Simulation summary

Within optB86b-vdW, In2Si2O7 in C2/m (-1% uniaxial strain along [001]) is found to have an energy relative to the unstrained cell of 0.578 meV/atom and a uniaxial stress, positive in tension of -1.375 GPa.
Within r2SCAN-L, tetragonal Rh5Ni in P4/mmm (+1% uniaxial strain along [001]) is found to have a density of states within about 0.2 eV of the Fermi level of 1.525 states/eV per atom, an energy relative to the unstrained cell of 0.937 meV/atom and a uniaxial stress, positive in tension of 2.292 GPa.
Within MS1, rhombohedral barium hafnium sulfide in R-3c is found to have a formation energy of -1.96 eV per atom.
tetragonal Ni2AuCd in P4/mmm (+0.5% uniaxial strain along [100]) was studied in DFT (PBEsol), where its density of states within about 0.2 eV of the Fermi level equals 0.941 states/eV per atom, its mean Fermi velocity equals 2.960 10⁵ m/s, its energy relative to the unstrained cell equals -0.012 meV/atom and its uniaxial stress, positive in tension equals 0.308 GPa.
Within mBEEF, Cu2HgO3 in R-3m is found to have a density of states within about 0.2 eV of the Fermi level of 0.664 states/eV per atom.
Within DFT (PBEsol), rhombohedral NaTaN2 in R-3m (at 7.5 GPa) is found to have a lowest optical phonon at the zone centre (negative if imaginary) of 111.1 cm⁻¹.
Within OFR2, trigonal LaZrCo2Si2 in P-3m1 is found to have a density of states within about 0.2 eV of the Fermi level of 0.775 states/eV per atom.
Within DFT (PBEsol), K2SbBr5 in C2 (remark: without LO-TO splitting) is found to have a highest zone-center phonon frequency of 168 cm⁻¹.